First-principles data

crystal; symmetry; system; method; remark; result
oxygen vacancy (V_O) in low-density amorphous InGaZnO₄ (ρ = 5.53 g/cm³); -; simulation cell of 168 atoms, sample ID 3; HSE06 + transition-state theory with r²SCAN prefactors; "a learned potential made the glass; not checked against measurements; corrected for the glass's own relaxation"; "log10(D [cm²/s]) (q = +2, T = 100 °C) -17.7; log10(D [cm²/s]) (q = +2, T = 200 °C) -14.3; log10(D [cm²/s]) (q = +2, T = 300 °C) -12.1; log10(D [cm²/s]) (q = +2, T = 400 °C) -10.6"
O vacancy with one H inside, in amorphous InWO (cation ratio In:W = 14:1); -; mean across sites; DFT-r2SCAN; "a learned potential made the glass; not checked against measurements; only 4 of 12 sites gave a value"; reaction energy per H for filling the vacancy from H₂ gas (negative = favorable), charge state 0 when empty and +1 when filled, Fermi level at the CBM -0.97 eV
reconstructed bare m-HfO₂ (001) doped with S on O sites (0.9 nm⁻²); -; recoil ejection of Hf from the surface, θ = 0° kick along the outward normal to Hf, anchored by 5 Hf-O and 1 Hf-S bonds, 0.88 Å below the highest atom, 1.06 nm² cell, 0 K; RPBE on r²SCAN geometries; not checked against measurements; E_removal (neutral Hf to infinite separation, unrelaxed) 21.17 eV
amorphous In-Ga oxide (In:Ga = 1:2); -; "Ga atom (bonded to 4 O; to 6 O without the defect; 2.18 Å from the defect) at an O vacancy with one H 3.4 Å away (charge +1; as H on metal; the missing O was bonded to 1 In and 3 Ga; the metals nearest to the vacant site are Ga at 1.8 Å, Ga at 2.0 Å, Ga at 2.2 Å, In at 2.7 Å and Ga at 3.3 Å)"; DFT-r2SCAN; "not checked against measurements; a learned potential made the glass; without the cell's charged background, about 0.2 eV higher per unit of positive charge; with the core hole its sign may differ"; "initial-state Ga 1s core-level binding energy shift relative to the Ga average in the defect-free film 0.34 eV; initial-state gallium 1s core-electron binding energy minus that of the same atom without the defect 0.28 eV"
a free-standing (110) film of 6 cation layers cut from rutile (P42/mnm) TiO2; -; 2×1 cell, bare, doped with 2 La for Ti and 1 O vacancy per 38 Å² cell, dopants in the outermost cation layer; r²SCAN+rVV10; "not checked against measurements; the k-mesh can miss a band edge"; "ionisation energy at the face closer to the dopants 7.42 eV; ionization energy (IE) on the side opposite the dopants 7.65 eV; electron affinity (E_vac − E_C), near-dopant face 5.06 eV; electron affinity E_ea of the film face away from the dopants 5.29 eV; computed E_g (counting any surface states) 2.36 eV"
wurtzite ZnO; P6₃mc; N–S complex (NO–SO), charge +2, spin 1/2, about C1 symmetry, nucleus: Zn with 3 O at 1.91 to 1.95 Å and 1 S at 2.38 Å, 3.3 Å from the atom with the most spin; DFT-HSE06; the isotropic part lacks core polarization; "⁶⁷Zn HFC tensor eigenvalue of least magnitude -0.37 MHz; principal component of A(⁶⁷Zn) with the second-largest absolute value -7.30 MHz; ⁶⁷Zn A-tensor principal value (largest by magnitude) -9.07 MHz"
clean Si₀.₅Ge₀.₅(100)-p(2×2) with buckled dimers; -; Cl atom (bonded to Si of the surface) of reacted TiCl4 (split into Cl3Ti (on Ge and Si) and Cl (on Si)), coverage 0.82 × 10¹⁴ cm⁻²; r²SCAN+rVV10; "one random arrangement of the alloy; other products may be lower"; "r(Cl_ads–Si_surf) 2.09 angstrom; vertical offset Δz from the highest non-H atom of the pre-adsorption surface 1.5 angstrom"
amorphous In-Ga oxide (In:Ga = 3:1); -; "O atom (bonded to 3 In; to 4 In without the defect; 3.31 Å from the defect) at interstitial H (charge -1; as a hydroxyl; nearest metals In at 2.6 Å, In at 2.6 Å, In at 2.9 Å, In at 3.2 Å and In at 3.5 Å)"; DFT-r2SCAN; "not checked against measurements; a learned potential made the glass; metals trap two of the electrons, and in HSE06 such forms are almost never as stable as charge +1; without the cell's charged background, about 0.2 eV higher per unit of positive charge; with the core hole its sign may differ"; "initial-state O 1s core-level binding energy shift relative to the O average in the defect-free film -0.25 eV; initial-state oxygen 1s core-electron binding energy minus that of the same atom without the defect -0.28 eV"